When the reaction O-AlMe2* + MeNH2 → O-AlMe(NHMe)* + CH4 (co-reactant's ligand exchange; following O-H* + AlMe3 → O-AlMe2* + CH4; the grafted Al is bonded to one O and one OH of the surface) on α-cristobalite SiO2(101) with a single-silanol density of 4.9 nm⁻² (in-plane supercell area of 1.63 nm²) is calculated with transition-state theory on RPBE//r2SCAN+rVV10 (remark: r2SCAN+rVV10 missed its lab check on barriers), the log10 of the first-order rate constant in s⁻¹ for barrier crossing from the adsorbed state at 100 °C is -1.2, the log10 of the first-order rate constant in s⁻¹ for barrier crossing from the adsorbed state at 200 °C is 1.6, the log10 of the first-order rate constant in s⁻¹ for barrier crossing from the adsorbed state at 300 °C is 3.4 and the log10 of the first-order rate constant in s⁻¹ for barrier crossing from the adsorbed state at 400 °C is 4.6.
When an O atom (bonded to 2 Ga and 1 Zn at 1.87 to 1.98 Å) in amorphous mixed oxide of indium, gallium and zinc in the atomic proportions 2:3:1 (quenched structure 7, no defects) is calculated with r2SCAN with semicore states (remark: such values missed their lab check; a learned potential made the glass), the nuclear quadrupole coupling constant C_Q of ¹⁷O is 5.80 MHz.
When Cl on O's site next to interstitial H in monoclinic ZrO2 [P21/c] (charge +1, spin 1/2, on the O site with 3 Zr at a mean 2.09 Å, about C1 symmetry, nucleus: Zr with 6 O at 2.11 to 2.27 Å and 1 Cl at 2.44 Å, with the most spin) is calculated with HSE (remark: this charge is never the stable one), the site spin magnetisation (Voronoi-cell integration) is 0.451 electrons, the l = 0 projected spin population in the atom's PAW sphere is 0.035 electrons, the net p-electron spin within the atom's projector augmented-wave sphere is -0.001 electrons, the d-orbital spin population in the atom's PAW sphere is 0.341 electrons and the f component of the site's PAW-sphere spin magnetisation is 0.001 electrons.
When a surface Al atom (bonded to 4 O; 3.0 Å below the adsorbate-free surface's top heavy atom) beside reacted ZrCp(NMe2)3 (turned into C11H24N3Zr (with H from the slab, on O)) on amorphous Al2O3 with 7.2 OH per nm² (coverage 0.45 per nm²) is calculated with HSE06 ΔSCF on r2SCAN+rVV10 geometries (remark: its lab check passed, but had no case like this; one small patch, and a learned potential made the glass; the surface is metastable, as it has a lower form; other products may be lower), the Al 2p3/2 binding energy shift relative to the substrate peak is 0.19 eV.